Simulation summary

tetragonal Sr2Y4Sb3N2 (No. 139) was studied in r2SCAN+rVV10, where its 11 component of the elastic stiffness tensor in Voigt notation equals 146 GPa, its 12 component of the elastic stiffness tensor in Voigt notation equals 58.4 GPa, its 13 component of the elastic stiffness tensor in Voigt notation equals 28.6 GPa, its 33 component of the elastic stiffness tensor in Voigt notation equals 111 GPa, its 44 component of the elastic stiffness tensor in Voigt notation equals 32.2 GPa and its 66 component of the elastic stiffness tensor in Voigt notation equals 70.7 GPa.
tetragonal Ga2S3 (No. 109) was studied in r2SCAN+rVV10, where its 11 component of the elastic stiffness tensor in Voigt notation equals 87.5 GPa, its 12 component of the elastic stiffness tensor in Voigt notation equals 14.8 GPa, its 13 component of the elastic stiffness tensor in Voigt notation equals 13.8 GPa, its 33 component of the elastic stiffness tensor in Voigt notation equals 58.9 GPa, its 44 component of the elastic stiffness tensor in Voigt notation equals 24.7 GPa and its 66 component of the elastic stiffness tensor in Voigt notation equals 8.7 GPa.